First-principles data

[rev-vdW-DF2] WMoTe4 (space group Amm2) (remark: without LO-TO splitting): highest phonon wavenumber at q = 0 (without LO–TO splitting) = 274 cm-1